First-principles data

crystal	space group	theory	theoretical min. direct gap (incl. SOC) [eV]
monoclinic LaBi$_{3}$Te$_{6}$	P2$_{1}$/m, #11	r²SCAN+rVV10	0.28
trigonal KTlCdF$_{6}$	P312, #149	DFT (r2SCAN)	3.92
triclinic PbBi$_{6}$O$_{4}$(PO$_{4}$)$_{4}$	P$\bar{1}$, #2	DFT (r2SCAN)	3.49
hexagonal CaAgSb	P6$_{3}$mc, #186	r²SCAN+rVV10	0.69